Simulation summary

Formula; Symmetry; Functional; Result
AgCl6Cs2Hg; I4/mmm; r²SCAN+rVV10; volume 29.0 Å³/atom
LaIn2Sn2; Cmcm; r2SCAN; calculated band gap with spin-orbit coupling 0.00 eV